## Zn5CN2 (No. 119)
r2SCAN+rVV10 results
magnetic moment per atom: 0.00 Bohr magnetons per atom

## Lu2Mn3Si (No. 166)
r2SCAN meta-GGA results
cell volume per atom: 17.7 Å3/atom

## Mg3VO4 (No. 123)
r2SCAN+U results
density: 4.09 g cm⁻³
E_hull (compound itself excluded from the hull): 11 meV/atom

## LaAgFe2O6 (No. 155)
r2SCAN meta-GGA results
E_f: -1.81 eV atom⁻¹

## Ta2RuAu (No. 123)
r2SCAN meta-GGA results
cell volume per atom: 16.7 Å3/atom

## Ca6BiO8 (No. 225)
r2SCAN meta-GGA results
compression modulus: 100 GPa

## ReMnGe2 (No. 12)
r2SCAN meta-GGA results
E_f: 0.04 eV atom⁻¹

## Co7Ge3 (C2/m), (010) surface
r2SCAN meta-GGA results
surface energy γ: 1.56 J/m2

## Cu2Cr2GeO6 (No. 12)
r2SCAN+U results
magnetic moment per atom: 0.00 Bohr magnetons per atom

## CdOI2 (No. 14)
r2SCAN+rVV10 results
density: 5.56 g cm⁻³
E_hull (compound itself excluded from the hull): 37 meV/atom
E_coh: 2.42 eV atom⁻¹

## Rb2NaScBr6 (No. 225)
r2SCAN+rVV10 results
density: 3.71 g cm⁻³
E_hull (compound itself excluded from the hull): 11 meV/atom
E_coh: 3.56 eV atom⁻¹

## YPtAl (No. 187)
r2SCAN meta-GGA results
shear modulus: 31 GPa
E: 86 GPa